Calculated properties

crystal; symmetry; method; result
orthorhombic LaTh₂As₃Te; P2₁2₁2₁, #19; HSE; "calculated minimum vertical gap between the valence and conduction bands 0.70 eV; calculated SOC-corrected band gap 0.47 eV"
Co2Mn5S8; Cm; HSE; calculated minimum vertical gap between the valence and conduction bands 1.38 eV